Calculated properties

According to Quantum ESPRESSO (PBE, equivalent core), the dimerized surface with H<sub>2</sub>N–Si–CH<sub>2</sub>–Si(O)–Cl units has a 2p core-level shift (CLS) of the right-hand silicon atom of 1.75 eV. According to DFT (r2SCAN), ZrTi<sub>2</sub>Ge (space group Cmcm) has a total magnetic moment per atom of 0.00 Bohr magnetons per atom. According to our DFT code (PBE-D4), the CFI polymorph of SiO<sub>2</sub> under 4 bar at 455 K (10% SF<sub>6</sub>, balance N<sub>2</sub>) has a selectivity of 141. At the HSE06+D3 level, Pb<sub>2</sub>HgO<sub>2</sub>Cl<sub>2</sub> (space group C2/m) shows a theoretical energy band gap of 3.13 eV.